Simulation summary

Q: What does DFT (LDA) give for Ba3ThSe7 (Imm2)?
A: The calculated least direct gap is 0.69 eV.